We ran r2SCAN+D4 on Mg2Si2P3Bi (C2) (remark: without LO-TO splitting) and found that its highest-frequency Γ mode without LO–TO splitting is 470 1/cm. We ran GFN1-xTB (tight binding) on NaAg4Br5 (I4/mmm) and found that its mean atomic volume is 24.8 Å³ per atom.